With DFT-PBEsol, we obtain for HfZr5In4 [No. 123] a formation energy of -0.32 eV per atom.
With DFT-HSE06, we obtain for SrPdAuAs2 [No. 129] (remark: doubtful: it includes the strain energy of another functional's geometry) a formation energy of -0.74 eV per atom.